[LC-ωPBE-D3(BJ)/SMD//B3LYP-D4] aqueous-phase Si–N bond cleavage by H2O in the silicon nitride model cluster Si(NHSiH3)2(NH2)-NHSiH3, associative mechanism, in pure water, 3 extra water molecules treated explicitly (remark: this method missed its lab check): Gibbs free energy of the reactant complex relative to the separated reactants at 25 °C = 9.6 kJ/mol, relative Gibbs energy of TS1 (Si-O formation, 25 °C, separated reactants taken as zero) = 83.1 kJ/mol, Gibbs free energy of the first intermediate (adduct) relative to the separated reactants at 25 °C = 2.0 kJ/mol, G_rel of the 2nd TS (2 H transfers, T = 25 °C, zero at isolated reactants) = 44.0 kJ/mol, second-intermediate free energy referenced to the free reactants (adduct, 25 °C) = 19.4 kJ/mol, ΔG of the product complex vs. separated reactants (25 °C) = -27.3 kJ/mol